Simulation summary

PdRhTe2 in P-3m1; DFT (r2SCAN); net magnetization 0.00 μB per atom
AlVN2 in P63/mmc; DD-RSH-CAM; theoretical DD-RSH-CAM Eg(min. direct) − Eg(fundamental) 0.44 eV